- SnMoSSe3 (space group P3m1): r2SCAN+rVV10 D(E) averaged from about 0.2 eV below to about 0.2 eV above E_F 0.297 states/eV per atom